Computed values

formula	symmetry	functional	result
MgHfO₃ (magnesium hafnate)	P4mm, #99	LDA	lowest zone-centre optic mode frequency (negative when imaginary) 59.49 1/cm; relative permittivity εr (electronic contribution, averaged over directions) 3.927; polarization-averaged long-wavelength refractive index 1.982; extraordinary minus ordinary refractive index -0.010
AgNiSn2	P-3m1	SevenNet-0 (machine-learned potential)	lowest zone-centre optic mode frequency (negative when imaginary) 95.50 1/cm